Calculated properties

Formula; Symmetry; System; Functional; Remark; Result
ordered Hf₀.₅Ti₀.₅Li; P4mm, no. 99; -; MACE-MPA-0 (machine-learned potential); -; "elastic constant C44 16.02 GPa; Poisson's ratio (Hill average) 0.293; longitudinal speed of sound in a polycrystal 3.535 km/s; transverse speed of sound in a polycrystal 1.913 km/s; elastic Debye temperature 235.8 K"
ordered Cd₀.₂₅Zn₀.₇₅S₀.₇₅Se₀.₂₅; R3m, no. 160; -; DFT-r2SCAN; without LO-TO splitting; top optical phonon 338 cm-1
RbLi2H3; Immm; -; DFT-PBEsol; -; volume 13 Å³/atom
Ru₅Co; P4/mmm, no. 123; -; DFT-PBEsol; doubtful; "largest spin moment on one atom 0.518 μB; spin polarisation near the Fermi level -0.49 %"
ordered Cs₁.₂₅K₀.₇₅S₀.₅Se₀.₅; Cm, no. 8; -; DFT-r2SCAN; -; "density 3.186 g/cm³; mean distance to the nearest neighbour 3.409 Å; lattice constant a 18.88 Å; lattice constant b 5.709 Å; lattice constant c 9.858 Å; β of the conventional cell 99.97 °"
In₂LuAlSe₂S₄; P1, no. 1; -; DD-PBE0; -; calculated band gap 1.9 eV
ordered Cd₀.₅Mg₀.₅S₀.₂₅Te₀.₇₅; P3m1, no. 156; -; vdW-DF3-opt1; -; energy of formation -0.8 eV/atom
BaAu₂GaGe; I-4m2, no. 119; -0.75% biaxial strain in the (110) plane; DFT-PBEsol; -; lowest optical phonon at the zone centre (negative if imaginary) 56.68 cm⁻¹
Li2Be2PAs; P-6m2; -; DFT-PBEsol; without LO-TO splitting; top optical phonon 661 cm-1
ordered In₀.₂₅Ga₀.₂₅Al₀.₅P; Cm, no. 8; -4.5% biaxial strain in the (001) plane, other dimensions held; DFT-PBEsol; -; "energy relative to the unstrained cell 56.77 meV/atom; mean in-plane stress, positive in tension -10.29 GPa"
LaZn₂P₂; I4/mmm, no. 139; on the lattice of LaCu2P2; HSEsol; -; calculated band gap 0.0 eV
Mg2Pt4Zn2B; I4/mmm; -; WC; -; density of states within about 0.2 eV of the Fermi level 0.304 states/eV per atom